{"compound": "cubic Rh7Sb", "space_group": "Fm-3m", "method": "DFT-r2SCAN", "bulk modulus [GPa]": 253}
{"compound": "double perovskite NaBa2IO6", "method": "DFT-r2SCAN", "bulk modulus [GPa]": 88}
{"compound": "tetragonal La2FePtN", "space_group": "P4/mmm", "method": "DFT-r2SCAN", "reflectance (450 nm) [%]": 42, "reflectance (550 nm) [%]": 45, "reflectance (633 nm) [%]": 45, "reflectance (650 nm) [%]": 45}
{"compound": "Pt(NH3)4Cl2", "space_group": "I4/mmm", "method": "r²SCAN+rVV10", "distance to the next valence band [eV]": 0.84}